Computed values

When anatase TiO2 with 1 Mg_Ti + 1 Mg_i per 16 f.u. (lowest arrangement found, stress-free, space group Pmm2, the ideal anatase cell's axes a ≤ b) is calculated with PBEsol on r2SCAN+rVV10 geometries (remark: not checked against measurements), the average BEC of Mg along a is 2.12 e, the average Z*bb(Mg) is 2.11 e, the Born effective charge along c averaged over all Mg ions is 2.10 e, the average BEC of Ti along a is 6.41 e, the average Z*bb(Ti) is 6.24 e and the Born effective charge along c averaged over all Ti ions is 5.58 e. We ran PBEsol on r2SCAN+rVV10 geometries on rock-salt MgO with 1 Be for Mg in 16 formula units ((111) film at +2% biaxial strain, space group Cm, pseudocubic axes a ≤ b ≤ c) (remark: not checked against measurements) and found that its average BEC of Mg along a is 1.97 e, its average Z*bb(Mg) is 1.98 e, its Born effective charge along c averaged over all Mg ions is 1.98 e, its average BEC of Be along a is 1.97 e, its average Z*bb(Be) is 1.98 e and its Born effective charge along c averaged over all Be ions is 1.98 e.